Calculated properties

With GGA-PBEsol, we obtain for rutile-structured TiO2 with Ti-site Sn substitution (5 in 8 f.u.) (one quasi-random cell, stress-free, space group Imm2, the ideal rutile cell's axes a ≤ b, single domain at 0 K and fixed strain) (remark: the same calculation in r2SCAN+rVV10 missed its lab check; undoped rutile TiO2 comes out much too soft) a mean static permittivity of 27.3, a static permittivity along a of 28.3, a static permittivity along b of 28.3 and a static permittivity along c of 25.3.
Calculations on tetragonal (P42/nmc) ZrO2 with Ce on 6.25% of the cation sites, with the dopants filling adjacent cation planes in turn, normal to the polar phase's c axis (stress-free, Zr30Ce2O64 cell) with r2SCAN meta-GGA (remark: the same calculation in r2SCAN+rVV10 missed its lab check) yield a mean static permittivity (at fixed strain) of 55.9, a lowest principal static permittivity (at fixed strain) of 19.2, a middle principal static permittivity (at fixed strain) of 72.9 and a highest principal static permittivity (at fixed strain) of 75.7.